Calculated properties

Crystal & Symmetry & System & Functional & Remark & Calculated band gap [eV] \\
\hline
HfTi$_3$Se$_8$ & P$\bar{3}$m1, No. 164 & - & HSE06+D3(BJ) & doubtful & 0.22 \\
(001) Ta$_{10}$W surface & C2/m, No. 12 & d$_{slab}$ = 6.2 Å & DFT-PBEsol & - & 0.00 \\
CaNi$_2$In$_2$ & C2/m, No. 12 & - & r2SCAN-L & - & 0.00 \\
(100) Nb$_6$MoRu surface & I4/mmm, No. 139 & d$_{slab}$ = 11.3 Å & hybrid DFT (HSE06) & - & 0.00 \\
Ga3Al2P5 & Imm2 & (100) surface, 3.9 Å film & hybrid DFT (HSE06) & - & 2.84 \\
YRhPO & P4/nmm, No. 129 & - & DFT (LDA) & - & 0.00 \\
Sn5CdSe6 & C2/m & - & r2SCAN+rVV10 & - & 0.22 \\
BiSb$_3$S$_2$Te$_4$ & Pm, No. 6 & - & HSE06+D3 & - & 0.58 \\